dication [Ce(C2H4NO2)(H2O)6]²⁺ in water, dodecahedral, doublet, ligand bound by 1 O on N and 1 carbonyl O, protonated at amide N; ligand, in any protonation state: acetohydroxamate by B3LYP-D4/C-PCM with 12 explicit outer waters → mean Ce–O bond length to the ligand's carbonyl group 2.462 Å, mean bond length from Ce to the ligand's O on N 2.523 Å, mean Ce–O(H2O) bond length 2.599 Å, hydrogen-bond number N_HB (donor: solute, acceptor: outer waters) 12, hydrogen-bond number N_HB (donor: outer waters, acceptor: solute) 6